When scheelite-type lanthanum arsenate is calculated with HSE06, the calculated energy band gap is 6.3 eV.

We ran HSE06 on CoCrPd6 (space group #123) (remark: not the ground state) and found that its calculated energy band gap is 0.0 eV.

When AgCuGaInSe4 (space group #82) (+3% (100) biaxial strain, out-of-plane dimension fixed) is calculated with HSE06, the calculated energy band gap is 0.9 eV.

When C6H3Cl3 (space group #15) is calculated with r²SCAN+D3(BJ), the calculated energy band gap is 3.9 eV.

We ran r²SCAN+rVV10 on Ag2Au5Mn (space group #139) and found that its calculated energy band gap is 0.0 eV.

When ZrSnTe4 (space group Cmc21) is calculated with B1WC, the calculated energy band gap is 0.9 eV.

We ran LMBJ on IrKSe2 (space group #166) (with the lattice vectors of KIrS2) and found that its calculated energy band gap is 1.7 eV.

We ran HSE06+D3(BJ) on C36H32O4 (space group P-1) (at 3 GPa) and found that its calculated energy band gap is 4.1 eV.